Simulation summary

Crystal & Space group & Case & Functional & Result \\
\hline
half-Heusler CoNbSb & - & - & DFT-PBE & density of states within about 0.2 eV of the Fermi level 1.440 states/eV per atom; mean Fermi velocity 2.076 10⁵ m/s \\
Ca₂NbO₆Ru & I4/m & - & DFT-PBE & density of states within about 0.2 eV of the Fermi level 0.367 states/eV per atom; spin polarisation near the Fermi level -92.18 %; largest spin moment on one atom 0.769 μB \\
CGe₂LaMn₂ & P4/mmm & - & TPSS & density of states within about 0.2 eV of the Fermi level 0.608 states/eV per atom; spin polarisation near the Fermi level -7.92 %; largest spin moment on one atom 0.702 μB \\
CoNiAl2 & P2/m & -1.5% biaxial strain in the (010) plane & DFT-PBEsol & density of states within about 0.2 eV of the Fermi level 0.712 states/eV per atom; mean Fermi velocity 3.440 10⁵ m/s; spin polarisation near the Fermi level -24.04 %; largest spin moment on one atom 0.484 μB; energy relative to the unstrained cell 5.227 meV/atom; mean in-plane stress, positive in tension -4.617 GPa \\
ordered Sn₀.₂₅Ge₀.₇₅ & R3m & under uniaxial strain of +2% in the [0001] direction & r2SCAN+D3(BJ) & density of states within about 0.2 eV of the Fermi level 0.037 states/eV per atom; energy relative to the unstrained cell 4.012 meV/atom; uniaxial stress, positive in tension 2.469 GPa \\
GeNi₃PtSi₃ & Pm & - & revTPSS & density of states within about 0.2 eV of the Fermi level 0.294 states/eV per atom \\
Cu & Fm-3m & - & DFT-PBE & density of states within about 0.2 eV of the Fermi level 0.306 states/eV per atom; mean Fermi velocity 10.77 10⁵ m/s \\
PtPdNi2Si4 & Pm & - & DFT-PBEsol & density of states within about 0.2 eV of the Fermi level 0.285 states/eV per atom \\